Calculated properties

We ran PBEsol on LiBC5 (Amm2) (remark: doubtful: it includes the strain energy of another functional's geometry) and found that its formation energy is -0.07 eV per atom. We ran r2SCAN on VMn7CN (P4/mmm) (remark: doubtful: it includes the strain energy of another functional's geometry) and found that its formation energy is 0.10 eV per atom. We ran PBEsol on orthorhombic Mg3FeSi2O8 (Pmc21) and found that its formation energy is -2.61 eV per atom. When orthorhombic TiV2W3N6 (Imm2) is calculated with MACE-MPA-0 (machine-learned potential), the formation energy is -0.72 eV per atom. We ran AM05 on monoclinic LaYTaNbO8 (C2) (remark: doubtful: it includes the strain energy of another functional's geometry) and found that its formation energy is -3.16 eV per atom. When tetragonal TaNb2C3 (I4/mmm) is calculated with r2SCAN (remark: doubtful: it includes the strain energy of another functional's geometry), the formation energy is -0.71 eV per atom. When triclinic OsRu3GeSn3 (P1) is calculated with MACE-MPA-0 (machine-learned potential), the formation energy is -0.02 eV per atom. We ran rSCAN on β-MoSi2 (P6222) (remark: doubtful: it includes the strain energy of another functional's geometry) and found that its formation energy is -0.43 eV per atom. Experimentally, MoSi2 (I4/mmm) has a formation enthalpy of -0.455 eV/atom (298 K). When trigonal CoRh2Al3 (P-3m1) is calculated with SevenNet-0 (machine-learned potential), the formation energy is -0.95 eV per atom. We ran PBEsol on alpha-ZrSi (Pnma) (remark: doubtful: it includes the strain energy of another functional's geometry) and found that its formation energy is -1.02 eV per atom. When it is measured, the formation enthalpy is -37 kcal/mol (FeB type, 298 K). We ran LDA on hexagonal WS2 (P63/mmc) and found that its formation energy is -1.05 eV per atom. When WS2 (P63/mmc) is measured, the formation enthalpy is -0.896 eV/atom (298 K). We ran optB88-vdW on orthorhombic Ta2O5 (Cmmm) (remark: doubtful: it includes the strain energy of another functional's geometry) and found that its formation energy is -3.15 eV per atom. In the lab, Ta2O5 (β) shows a formation enthalpy of -489 kcal/mol (powder, 298.15 K, combustion bomb calorimetry). We ran r2SCAN on K2NiF4-type Sr2VO4 (remark: doubtful: it includes the strain energy of another functional's geometry) and found that its formation energy is -3.07 eV per atom. When monoclinic BaPbSn2F8 (C2/m) is calculated with rev-vdW-DF2, the formation energy is -2.79 eV per atom. When W5Au3 (Im-3m) is calculated with PET-OMat-S (machine-learned potential), the formation energy is 0.61 eV per atom. We ran PBE on SnGe3Si8 (P1) (remark: doubtful: it includes the strain energy of another functional's geometry) and found that its formation energy is 0.05 eV per atom.